## indium zinc oxide (amorphous, 2 In per 1 Zn), Zn atom (neighbours O at 2.04, 2.10, 2.14 and 2.16 Å; H at 1.70 Å; nearest metal Zn at 2.76 Å; 1.7 Å from the defect) at an O vacancy holding one H (charge 0; as H on metal; the missing O was bonded to 2 In and 1 Zn; nearest metals In at 2.0 Å, In at 2.0 Å, Zn at 3.0 Å, Zn at 3.3 Å and In at 3.7 Å)
LAK on r²SCAN geometries results
remark: not checked against measurements; a learned potential made the glass; it may ionize in a larger cell; the isotropic part lacks core polarization; this form is never the stable one in HSE06
isotropic ⁶⁷Zn hyperfine coupling: 18.4 MHz
principal ⁶⁷Zn hyperfine value (smallest in size): 16.9 MHz
principal ⁶⁷Zn hyperfine value (middle in size): 17.3 MHz
principal ⁶⁷Zn hyperfine value (largest in size): 20.9 MHz